Relaxed structures from a DFT study of interstitial O near the interface of SiO2 on the polar faces of 4H-SiC (model 3)

They can include metastable forms and reference structures, such as a clean host or a free molecule. Learned potentials proposed many of the starting structures, and made any amorphous part.

A periodic cell (C91H8O63Si119, charge -1, net moment 1 μB), relaxed in r2SCAN:
281
Lattice="11.0972 0 0 -0.4268 11.089 0 -0.2774 0.1456 26.3739" pbc="T T T"
C 4.114 4.509 0.604
C 3.261 7.496 0.576
C 0.028 0.058 0.739
C 8.024 0.798 0.662
C 5.017 1.532 0.685
C 1.948 2.19 0.74
C 10.118 3.018 0.716
C 7.122 3.771 0.668
C 1.142 5.227 0.732
C 6.301 6.716 0.748
C 5.502 9.654 0.666
C 9.285 5.972 0.779
C 0.32 8.178 0.78
C 8.5 8.991 0.806
C 2.405 10.416 0.833
Si 3.704 2.759 1.226
Si 9.762 1.27 1.269
Si 6.725 2.034 1.3
Si 0.714 3.503 1.326
Si 8.837 4.247 1.312
Si 5.839 4.989 1.302
Si 2.851 5.749 1.258
Si 8.017 7.21 1.331
Si 5.001 7.949 1.29
Si 4.178 10.89 1.273
Si -0.118 6.461 1.359
Si 2.015 8.664 1.367
Si 10.217 9.451 1.399
Si 7.165 10.192 1.361
Si 1.614 0.55 1.613
C 9.714 1.277 3.19
C 6.71 2.023 3.186
C 3.705 2.762 3.152
C 0.731 3.499 3.217
C 8.839 4.237 3.202
C 5.843 4.981 3.185
C 2.867 5.733 3.167
C -0.114 6.46 3.24
C 8.001 7.218 3.215
C 4.992 7.943 3.184
C 2.022 8.667 3.25
C 7.15 10.165 3.228
C 4.152 10.889 3.185
C 10.161 9.427 3.272
C 1.597 0.544 3.4
Si 6.283 0.299 3.84
Si 8.422 2.509 3.83
Si 5.419 3.255 3.813
Si 2.441 4.001 3.822
Si 7.56 5.474 3.828
Si 4.566 6.216 3.824
Si 6.706 8.433 3.838
Si 3.327 1.048 3.879
Si 0.294 1.794 3.902
Si 10.549 4.735 3.855
Si 1.593 6.945 3.866
Si 9.71 7.696 3.872
Si 3.725 9.169 3.853
Si 0.75 9.886 3.939
Si 8.863 10.653 3.867
C 6.277 0.291 5.727
C 8.416 2.507 5.725
C 5.419 3.249 5.709
C 2.441 3.995 5.724
C 10.553 4.733 5.746
C 7.558 5.468 5.717
C 4.565 6.212 5.716
C 6.7 8.423 5.727
C 3.718 9.17 5.744
C 3.307 1.041 5.761
C 0.3 1.783 5.778
C 1.59 6.948 5.754
C 9.7 7.69 5.757
C 0.74 9.897 5.808
C 8.848 10.643 5.754
Si 6.702 2.017 6.347
Si 5.845 4.977 6.341
Si 1.59 0.548 6.405
Si 9.691 1.28 6.382
Si 3.717 2.767 6.369
Si 0.737 3.507 6.389
Si 8.843 4.237 6.355
Si 2.865 5.717 6.373
Si -0.116 6.459 6.387
Si 7.986 7.191 6.357
Si 4.992 7.931 6.365
Si 2.02 8.666 6.409
Si 10.122 9.41 6.411
Si 7.131 10.146 6.362
Si 4.148 10.889 6.381
C 6.696 2.009 8.224
C 3.704 2.759 8.248
C 8.848 4.239 8.231
C 5.838 4.973 8.218
C 7.986 7.185 8.227
C 4.983 7.925 8.245
C 7.123 10.137 8.238
C 1.58 0.543 8.291
C 9.691 1.272 8.252
C 0.738 3.5 8.276
C 2.855 5.715 8.257
C -0.114 6.464 8.27
C 2.01 8.668 8.292
C 10.117 9.41 8.295
C 4.132 10.883 8.258
Si 7.132 3.743 8.834
Si 10.965 0.053 8.934
Si 7.984 0.772 8.866
Si 4.979 1.526 8.873
Si 2.01 2.262 8.938
Si 10.12 2.993 8.882
Si 4.127 4.479 8.879
Si 1.152 5.227 8.923
Si 9.275 5.971 8.883
Si 6.28 6.7 8.859
Si 3.28 7.43 8.922
Si 0.306 8.182 8.948
Si 8.399 8.9 8.893
Si 5.413 9.648 8.881
Si 2.427 10.394 8.928
C 7.976 0.76 10.737
C 7.135 3.743 10.692
C 6.283 6.697 10.723
C 4.967 1.523 10.75
C 10.118 2.981 10.757
C 4.115 4.475 10.757
C 1.142 5.225 10.818
C 9.293 5.974 10.76
C 3.267 7.424 10.822
C 8.384 8.883 10.769
C 5.399 9.64 10.759
C 2.42 10.397 10.821
C 10.526 11.147 10.836
C 2.007 2.253 10.852
C 0.307 8.199 10.861
Si 6.694 2.012 11.289
Si 8.854 4.242 11.316
Si 5.842 4.974 11.296
Si 9.642 1.285 11.448
Si 0.707 3.495 11.433
Si 7.991 7.145 11.446
Si 4.996 7.9 11.386
Si 10.073 9.418 11.438
Si 7.111 10.122 11.379
Si 4.135 10.883 11.4
Si 1.564 0.513 11.511
Si 3.729 2.77 11.457
Si 2.846 5.689 11.462
Si -0.119 6.474 11.497
Si 2.023 8.692 11.513
C 6.688 1.996 13.098
C 8.883 4.257 13.133
C 5.83 4.973 13.105
C 9.766 9.411 13.235
C 7.05 10.111 13.246
C 0.677 3.489 13.312
C 8.013 7.09 13.332
C 5.025 7.861 13.256
C 4.15 10.886 13.285
C 1.56 0.503 13.44
C 9.583 1.314 13.39
C 3.76 2.787 13.397
C 2.854 5.662 13.392
C -0.071 6.49 13.417
C 2.132 8.698 13.423
Si 6.276 0.335 13.776
Si 4.611 6.122 13.847
Si 6.746 8.316 13.823
Si 3.355 1.051 13.94
Si 0.222 1.759 13.919
Si 8.252 2.67 13.869
Si 5.618 3.303 13.88
Si 10.49 4.765 13.898
Si 7.514 5.294 13.853
Si 2.371 3.923 14.005
Si 1.663 6.987 14.029
Si 3.874 9.141 13.953
Si 8.682 10.673 13.96
Si 9.786 7.781 14.163
Si 0.992 9.865 14.399
O -0.09 8.812 15.017
C 7.129 3.746 15.1
O 6.429 0.538 15.395
O 0.152 1.859 15.546
O 10.188 4.759 15.537
O 4.811 5.895 15.467
H 9.307 7.363 15.507
O 6.701 8.215 15.455
O 3.651 1.135 15.56
O 2.015 7.123 15.643
O 4.25 9.151 15.588
O 8.431 10.658 15.61
O 2.07 3.706 15.651
O 1.543 10.357 15.887
H 7.14 3.748 16.185
Si 7.094 11.068 16.442
Si 1.095 2.708 16.546
Si 5.556 8.709 16.479
Si 2.767 0.402 16.692
Si 10.548 4.92 17.097
Si 4.707 5.995 17.064
Si 1.944 6.751 17.2
O 6.307 9.908 17.281
O 1.91 1.604 17.394
O 0.571 6.004 17.406
O 7.891 1.162 17.467
O 5.199 7.491 17.49
O 0.115 3.511 17.559
O 3.193 5.795 17.565
O 5.547 4.821 17.778
O 3.131 10.828 17.925
O 9.382 5.501 18.077
O 1.951 7.883 18.364
Si 7.622 1.635 18.959
O 7.094 3.161 19.023
Si 5.797 4.11 19.2
Si 9.731 6.337 19.448
O -0.472 7.709 19.4
Si 2.732 10.626 19.474
Si 1.033 8.296 19.639
O 6.545 0.682 19.733
O 4.548 3.204 19.703
O 1.271 9.914 19.694
O 9.031 1.547 19.759
O 8.295 6.764 20.046
O 3.892 9.632 20.021
O 3.131 0.976 20.226
O 6.095 5.266 20.289
O 10.528 5.271 20.397
O 5.98 7.923 20.518
Si 6.868 6.598 20.77
Si 3.938 2.23 20.854
O 1.49 7.759 21.119
Si 4.868 8.946 21.1
Si 6.34 0.62 21.352
Si 9.114 1.693 21.358
O 9.461 3.211 21.734
O 5.124 1.594 21.763
O 3.011 3.101 21.836
Si 10.402 4.514 21.814
O 5.651 10.181 21.826
O 10.185 0.683 22.012
O 7.683 1.249 21.999
O 2.769 5.732 22.087
O 3.939 8.088 22.099
Si 2.526 7.324 22.281
O 7.154 6.395 22.357
O 0.719 4.114 22.456
Si 2.31 4.291 22.653
O 9.672 5.529 22.819
O 8.73 9.663 23.245
Si 8.28 6.003 23.435
Si 9.508 11.074 23.441
O 2.036 7.64 23.834
O -0.125 11.004 24.118
O 2.685 4.247 24.242
O 8.69 7.298 24.294
Si 8.062 8.754 24.41
O 9.045 0.854 24.466
O 7.754 4.938 24.503
O 6.455 8.623 24.517
O 5.268 4.143 24.605
O 7.145 2.446 24.655
O 3.964 9.139 24.683
O 5.976 11.113 24.658
O 4.088 6.433 24.759
Si 3.171 7.758 25.043
Si 3.919 4.853 25.122
Si 7.602 1.009 25.185
Si 6.749 3.89 25.193
Si 5.394 9.688 25.188
Si 0.816 0.392 25.562
O 1.355 1.967 25.693
O 8.538 9.451 25.78
O 1.74 10.548 25.782
H 4.746 1.66 25.96
H 9.874 3.184 25.992
H 0.812 5.365 26.007
H 6.042 6.857 26.028
H 9.045 6.132 26.065
H 0.042 8.335 26.056

A periodic cell (C91H8O63Si119, charge -2), relaxed in r2SCAN:
281
Lattice="11.0972 0 0 -0.4268 11.089 0 -0.2774 0.1456 26.3739" pbc="T T T"
C 4.125 4.488 0.587
C 3.268 7.475 0.575
C 0.034 0.042 0.735
C 8.024 0.779 0.671
C 5.027 1.517 0.683
C 1.956 2.173 0.734
C 10.126 3.001 0.714
C 7.137 3.759 0.668
C 1.152 5.209 0.726
C 6.31 6.7 0.742
C 5.503 9.636 0.667
C 9.296 5.955 0.781
C 0.328 8.162 0.774
C 8.502 8.978 0.811
C 2.412 10.4 0.827
Si 3.714 2.744 1.22
Si 9.767 1.252 1.267
Si 6.734 2.021 1.303
Si 0.723 3.486 1.323
Si 8.849 4.232 1.316
Si 5.85 4.973 1.294
Si 2.864 5.728 1.252
Si 8.027 7.194 1.329
Si 5.008 7.93 1.289
Si 4.185 10.876 1.273
Si -0.106 6.444 1.355
Si 2.025 8.647 1.363
Si 10.225 9.435 1.395
Si 7.167 10.174 1.368
Si 1.622 0.534 1.607
C 3.72 2.749 3.145
C 9.728 1.263 3.185
C 6.724 2.01 3.186
C 0.745 3.485 3.211
C 8.854 4.223 3.203
C 5.858 4.968 3.179
C 2.883 5.716 3.16
C -0.098 6.445 3.234
C 8.015 7.203 3.212
C 5.008 7.927 3.182
C 2.037 8.652 3.243
C 7.161 10.15 3.231
C 4.167 10.876 3.182
C 10.175 9.411 3.266
C 1.612 0.53 3.392
Si 6.299 0.286 3.843
Si 8.437 2.495 3.831
Si 5.435 3.244 3.812
Si 2.457 3.986 3.818
Si 7.575 5.461 3.83
Si 4.582 6.201 3.823
Si 6.722 8.417 3.842
Si 3.343 1.035 3.874
Si 0.309 1.779 3.897
Si 10.564 4.722 3.853
Si 1.609 6.929 3.862
Si 9.725 7.68 3.869
Si 3.741 9.155 3.851
Si 0.766 9.872 3.933
Si 8.878 10.639 3.865
C 6.302 0.28 5.727
C 8.437 2.495 5.721
C 5.442 3.24 5.704
C 2.462 3.982 5.716
C 10.571 4.721 5.74
C 7.578 5.458 5.719
C 4.587 6.199 5.713
C 1.61 6.932 5.747
C 6.724 8.41 5.728
C 3.741 9.158 5.738
C 8.871 10.631 5.748
C 3.331 1.03 5.751
C 0.32 1.771 5.769
C 9.72 7.675 5.751
C 0.762 9.883 5.797
Si 5.867 4.965 6.349
Si 1.614 0.536 6.395
Si 9.713 1.268 6.383
Si 6.724 2.007 6.351
Si 3.743 2.756 6.365
Si 0.757 3.495 6.383
Si 8.863 4.225 6.358
Si 2.887 5.703 6.37
Si -0.098 6.444 6.388
Si 8.011 7.18 6.367
Si 5.015 7.919 6.365
Si 2.042 8.651 6.402
Si 10.145 9.395 6.403
Si 7.158 10.133 6.367
Si 4.173 10.88 6.379
C 9.719 1.262 8.246
C 6.723 2.004 8.221
C 3.736 2.752 8.236
C 8.871 4.226 8.228
C 5.866 4.964 8.226
C 2.883 5.704 8.248
C 8.019 7.179 8.24
C 5.011 7.915 8.239
C 7.16 10.123 8.24
C 4.166 10.877 8.248
C 1.612 0.534 8.271
C 0.761 3.493 8.261
C -0.094 6.449 8.27
C 2.038 8.653 8.277
C 10.149 9.394 8.276
Si 8.007 0.767 8.869
Si 5.011 1.521 8.882
Si 2.042 2.262 8.916
Si 10.144 2.987 8.887
Si 7.162 3.731 8.854
Si 4.152 4.469 8.885
Si 1.182 5.216 8.913
Si 9.296 5.946 8.901
Si 6.31 6.695 8.864
Si 3.309 7.418 8.917
Si 0.333 8.171 8.94
Si 8.447 8.895 8.915
Si 5.448 9.64 8.878
Si 2.461 10.38 8.909
Si 10.57 11.12 8.913
C 8.002 0.76 10.725
C 7.164 3.735 10.711
C 6.317 6.702 10.722
C 5.444 9.635 10.744
C 5.003 1.522 10.756
C 2.044 2.266 10.809
C 10.145 2.975 10.754
C 4.139 4.47 10.76
C 1.177 5.218 10.799
C 9.309 5.938 10.785
C 3.302 7.412 10.814
C 0.343 8.176 10.843
C 8.46 8.886 10.807
C 2.46 10.379 10.787
C -0.524 11.117 10.789
Si 6.73 2.012 11.346
Si 5.869 4.974 11.299
Si 1.609 0.53 11.422
Si 9.689 1.254 11.414
Si 0.736 3.493 11.416
Si 8.871 4.198 11.406
Si 8.022 7.142 11.439
Si 5.027 7.908 11.384
Si 7.157 10.128 11.381
Si 4.174 10.874 11.386
Si 3.759 2.763 11.474
Si 2.872 5.682 11.474
Si -0.091 6.448 11.466
Si 2.055 8.672 11.491
Si 10.161 9.411 11.494
C 5.833 4.999 13.085
C 9.658 1.247 13.25
C 6.701 1.998 13.151
C 5.032 7.887 13.239
C 7.142 10.109 13.228
C 4.178 10.867 13.246
C 1.62 0.561 13.291
C 0.71 3.501 13.286
C 8.888 4.193 13.251
C 8.023 7.105 13.331
C 3.778 2.776 13.424
C 2.86 5.668 13.422
C -0.067 6.461 13.368
C 2.091 8.697 13.425
C 10.178 9.421 13.426
Si 6.304 0.32 13.782
Si 0.229 1.757 13.795
Si 6.754 8.359 13.827
Si 3.363 1.015 13.891
Si 5.642 3.341 13.935
Si 10.508 4.736 13.901
Si 7.489 5.261 13.93
Si 4.632 6.156 13.856
Si 2.386 3.898 14.03
Si 1.637 6.973 14.024
Si 9.707 7.666 13.987
Si 3.874 9.158 13.971
Si 0.812 9.97 14.041
Si 8.812 10.639 13.951
Si 8.26 2.53 14.07
C 6.917 3.974 15.159
O 6.323 0.423 15.389
O 0.159 1.809 15.413
O 6.715 8.224 15.435
O 3.409 0.844 15.518
O 8.363 1.787 15.503
O 10.298 4.863 15.546
O 4.759 6.058 15.478
H 9.703 7.639 15.469
O 4.261 9.162 15.587
O 8.533 10.492 15.561
O 2.059 3.633 15.675
O 1.7 7.144 15.673
O 1.03 10.212 15.694
H 7.147 3.771 16.192
Si 7.749 0.327 16.269
Si 1.028 2.612 16.493
Si 5.667 8.901 16.479
Si 2.404 0.147 16.569
Si 10.566 4.85 17.127
Si 4.75 6.2 17.073
Si 1.856 6.765 17.233
O 6.464 10.085 17.179
O 1.718 1.421 17.336
O 0.014 3.374 17.503
O 5.29 7.666 17.504
O 0.663 5.794 17.61
O 3.228 6.014 17.555
O 8.125 1.013 17.706
O 5.51 4.994 17.835
O 2.723 10.515 17.805
O 9.366 5.465 18.044
O 1.752 7.918 18.373
O 6.978 3.162 18.9
Si 7.621 1.675 19.014
Si 5.718 4.128 19.167
Si 2.591 10.526 19.411
Si 9.631 6.234 19.462
O 10.502 7.62 19.485
O 4.46 3.2 19.63
Si 0.898 8.232 19.712
O 6.535 0.731 19.791
O 8.946 1.824 19.947
O 3.836 9.606 19.93
O 1.166 9.84 19.869
O 8.18 6.653 20.022
O 3.093 0.933 20.055
O 10.377 5.116 20.403
O 6.01 5.176 20.381
O 5.891 7.861 20.554
Si 3.851 2.19 20.747
Si 6.778 6.532 20.797
Si 4.785 8.939 21.05
O 1.379 7.614 21.153
Si 6.257 0.626 21.376
Si 8.992 1.775 21.532
O 4.994 1.571 21.727
O 2.89 3.047 21.73
O 5.555 10.17 21.798
Si 10.348 4.516 21.897
O 10.094 0.709 22.05
O 7.564 1.245 22.12
O 9.37 3.242 22.081
O 2.807 5.695 22.098
O 3.822 8.129 22.065
Si 2.477 7.274 22.286
O 7.128 6.378 22.386
O 0.697 4.155 22.492
Si 2.303 4.249 22.619
O 9.704 5.664 22.82
O 8.724 9.636 23.256
Si 8.276 6.011 23.446
Si 9.489 11.055 23.457
O 2.008 7.589 23.852
O -0.133 10.99 24.113
O 2.738 4.17 24.199
O 8.63 7.284 24.36
Si 8.032 8.75 24.422
O 9.035 0.818 24.504
O 7.822 4.883 24.488
O 6.426 8.623 24.505
O 5.313 4.166 24.595
O 7.137 2.422 24.673
O 4.078 6.41 24.748
O 3.939 9.119 24.686
O 5.945 11.107 24.67
Si 3.158 7.729 25.04
Si 3.934 4.824 25.096
Si 7.585 0.984 25.199
Si 6.782 3.88 25.191
Si 5.367 9.676 25.187
Si 0.818 0.378 25.555
O 1.357 1.954 25.686
O 8.51 9.457 25.786
O 1.744 10.538 25.775
H 4.76 1.645 25.959
H 9.879 3.17 25.99
H 0.821 5.348 26.001
H 6.05 6.845 26.021
H 0.051 8.318 26.05
H 9.056 6.11 26.068

A periodic cell (C91H8O63Si119, charge -2), relaxed in r2SCAN:
281
Lattice="11.0972 0 0 -0.4268 11.089 0 -0.2774 0.1456 26.3739" pbc="T T T"
C 4.121 4.494 0.599
C 3.271 7.482 0.577
C 0.036 0.05 0.739
C 8.031 0.787 0.664
C 5.026 1.523 0.689
C 1.956 2.181 0.743
C 10.127 3.01 0.719
C 7.13 3.76 0.675
C 1.151 5.218 0.733
C 6.31 6.706 0.749
C 5.509 9.644 0.667
C 9.295 5.964 0.783
C 0.33 8.17 0.78
C 8.508 8.983 0.81
C 2.413 10.407 0.831
Si 3.713 2.749 1.232
Si 9.77 1.262 1.273
Si 6.734 2.024 1.308
Si 0.723 3.495 1.331
Si 8.846 4.239 1.319
Si 5.847 4.98 1.304
Si 2.862 5.737 1.261
Si 8.027 7.202 1.336
Si 5.01 7.938 1.295
Si 4.187 10.882 1.278
Si -0.107 6.453 1.362
Si 2.026 8.654 1.368
Si 10.227 9.443 1.402
Si 7.173 10.182 1.366
Si 1.623 0.541 1.614
C 9.727 1.271 3.19
C 6.723 2.017 3.19
C 3.718 2.756 3.154
C 0.743 3.493 3.219
C 8.851 4.232 3.206
C 5.854 4.976 3.186
C 2.88 5.726 3.167
C -0.101 6.454 3.239
C 8.013 7.213 3.217
C 5.005 7.937 3.186
C 2.036 8.661 3.249
C 7.162 10.159 3.231
C 4.166 10.883 3.187
C 10.174 9.421 3.272
C 1.611 0.538 3.399
Si 6.297 0.293 3.848
Si 8.436 2.504 3.837
Si 5.432 3.251 3.819
Si 2.455 3.996 3.828
Si 7.573 5.471 3.836
Si 4.578 6.211 3.83
Si 6.719 8.428 3.846
Si 3.341 1.043 3.884
Si 0.308 1.788 3.906
Si 10.562 4.731 3.86
Si 1.607 6.939 3.869
Si 9.723 7.69 3.877
Si 3.739 9.164 3.859
Si 0.764 9.881 3.943
Si 8.876 10.648 3.873
C 6.297 0.288 5.731
C 8.432 2.505 5.726
C 5.437 3.25 5.71
C 2.458 3.993 5.725
C 10.568 4.732 5.745
C 7.573 5.47 5.723
C 4.58 6.211 5.719
C 6.716 8.423 5.731
C 3.735 9.169 5.747
C 3.327 1.038 5.762
C 0.317 1.78 5.778
C 1.607 6.944 5.752
C 9.716 7.687 5.757
C 0.758 9.894 5.808
C 8.866 10.641 5.756
Si 1.609 0.546 6.411
Si 9.709 1.279 6.391
Si 6.719 2.015 6.355
Si 3.738 2.765 6.377
Si 0.753 3.507 6.393
Si 8.859 4.236 6.363
Si 5.86 4.978 6.352
Si 2.881 5.714 6.381
Si -0.098 6.457 6.393
Si 8.003 7.195 6.369
Si 5.008 7.931 6.375
Si 2.037 8.662 6.415
Si 10.14 9.406 6.416
Si 7.152 10.143 6.376
Si 4.169 10.889 6.39
C 6.715 2.011 8.223
C 3.73 2.761 8.248
C 8.864 4.241 8.23
C 5.854 4.979 8.225
C 8.006 7.199 8.238
C 1.606 0.544 8.289
C 9.712 1.273 8.254
C 0.756 3.504 8.269
C 2.873 5.716 8.261
C -0.093 6.466 8.268
C 5.002 7.928 8.252
C 2.031 8.664 8.291
C 10.142 9.408 8.291
C 7.152 10.136 8.252
C 4.161 10.886 8.262
Si 7.146 3.743 8.842
Si 8.002 0.78 8.878
Si 5.005 1.531 8.895
Si 2.033 2.274 8.934
Si 10.14 2.998 8.893
Si 4.141 4.48 8.895
Si 1.17 5.227 8.931
Si 9.295 5.977 8.883
Si 6.302 6.706 8.87
Si 3.299 7.428 8.933
Si 8.439 8.911 8.927
Si 5.441 9.651 8.893
Si 2.457 10.388 8.927
Si 10.561 11.135 8.933
Si 0.325 8.183 8.961
C 7.997 0.77 10.736
C 7.14 3.749 10.687
C 9.308 5.992 10.74
C 6.305 6.713 10.732
C 5.001 1.531 10.774
C 2.031 2.276 10.825
C 10.131 2.992 10.758
C 4.124 4.479 10.771
C 1.159 5.226 10.819
C 3.289 7.419 10.833
C 8.449 8.906 10.825
C 5.438 9.643 10.767
C 2.459 10.383 10.808
C -0.538 11.139 10.814
C 0.33 8.191 10.865
Si 8.854 4.265 11.314
Si 5.854 4.981 11.301
Si 1.604 0.537 11.437
Si 9.672 1.278 11.444
Si 6.737 2.029 11.352
Si 8.015 7.156 11.437
Si 5.014 7.913 11.398
Si 7.151 10.142 11.395
Si 4.17 10.883 11.409
Si 3.747 2.77 11.483
Si 0.716 3.505 11.457
Si 2.85 5.687 11.492
Si -0.109 6.454 11.512
Si 2.038 8.675 11.517
Si 10.151 9.431 11.522
C 8.821 4.331 13.081
C 5.805 4.999 13.096
C 6.753 2.014 13.162
C 1.62 0.547 13.291
C 9.632 1.26 13.303
C 0.695 3.485 13.32
C 7.999 7.13 13.338
C 5.016 7.886 13.264
C 7.131 10.12 13.259
C 4.191 10.874 13.286
C 3.776 2.776 13.436
C 2.837 5.665 13.443
C -0.103 6.438 13.386
C 2.072 8.683 13.461
C 10.154 9.447 13.47
Si 6.328 0.358 13.781
Si 6.736 8.367 13.828
Si 3.348 1.018 13.904
Si 0.233 1.756 13.853
Si 5.638 3.316 13.909
Si 7.477 5.285 13.867
Si 4.601 6.141 13.854
Si 8.408 2.776 14.031
Si 2.361 3.895 14.041
Si 9.709 7.654 13.999
Si 3.843 9.153 13.978
Si 8.788 10.672 13.965
Si 10.373 4.557 14.126
Si 1.576 6.942 14.064
Si 0.811 9.974 14.073
O 9.665 3.217 15.073
C 7.036 3.834 15.117
O 6.418 0.517 15.412
O 3.414 0.862 15.535
O 0.413 1.571 15.459
O 4.816 5.995 15.476
H 9.636 7.715 15.476
O 6.716 8.276 15.457
O 10.555 5.337 15.629
O 4.23 9.13 15.617
O 8.466 10.695 15.615
O 2.067 3.633 15.693
O 1.716 7.09 15.731
O 1.069 10.19 15.732
H 7.117 3.794 16.196
Si 7.122 11.097 16.437
Si 1.062 2.591 16.515
Si 5.573 8.755 16.491
Si 2.402 0.181 16.593
Si 4.754 6.07 17.069
Si 10.63 4.916 17.161
Si 1.884 6.709 17.29
O 6.334 9.946 17.298
O 1.789 1.464 17.435
O -0.011 3.382 17.433
O 7.916 1.199 17.459
O 5.283 7.541 17.524
O 3.248 5.909 17.568
O 5.564 4.88 17.795
O 0.739 5.75 17.837
O 2.77 10.536 17.803
O 9.396 5.497 18.073
O 1.849 7.904 18.4
Si 7.625 1.667 18.944
O 7.072 3.181 19.038
Si 5.765 4.12 19.193
Si 2.624 10.543 19.404
Si 9.685 6.294 19.463
O 10.535 7.694 19.46
O 4.504 3.197 19.634
O 6.554 0.685 19.695
Si 0.949 8.25 19.704
O 9.019 1.594 19.777
O 3.865 9.615 19.923
O 1.199 9.86 19.851
O 8.228 6.7 20.035
O 3.128 0.939 20.076
O 6.022 5.231 20.345
O 10.459 5.223 20.426
O 5.929 7.888 20.53
Si 3.891 2.194 20.755
Si 6.817 6.564 20.785
Si 4.809 8.94 21.041
O 1.403 7.644 21.159
Si 6.305 0.611 21.302
Si 9.075 1.689 21.378
O 5.072 1.575 21.686
O 2.954 3.05 21.757
O 9.433 3.187 21.825
O 5.595 10.173 21.767
Si 10.379 4.492 21.85
O 10.153 0.665 22.005
O 7.637 1.226 21.992
O 2.805 5.696 22.095
O 3.858 8.117 22.054
Si 2.498 7.28 22.285
O 7.143 6.384 22.372
O 0.715 4.111 22.466
Si 2.316 4.247 22.623
O 9.675 5.524 22.859
O 8.739 9.643 23.249
Si 8.272 5.996 23.447
Si 9.507 11.061 23.439
O 2.033 7.598 23.848
O -0.123 11.008 24.113
O 2.716 4.186 24.211
O 8.681 7.289 24.311
Si 8.061 8.747 24.416
O 9.04 0.834 24.465
O 7.751 4.933 24.519
O 6.455 8.619 24.512
O 5.278 4.118 24.608
O 7.16 2.436 24.659
O 3.967 9.113 24.681
O 5.968 11.107 24.661
O 4.09 6.403 24.755
Si 3.176 7.73 25.045
Si 3.922 4.821 25.11
Si 7.601 0.994 25.189
Si 6.757 3.876 25.203
Si 5.391 9.677 25.188
Si 0.822 0.387 25.562
O 1.361 1.962 25.694
O 8.537 9.448 25.784
O 1.747 10.545 25.779
H 4.756 1.652 25.964
H 9.882 3.179 25.995
H 0.82 5.357 26.008
H 6.051 6.848 26.028
H 9.054 6.122 26.069
H 0.051 8.327 26.056
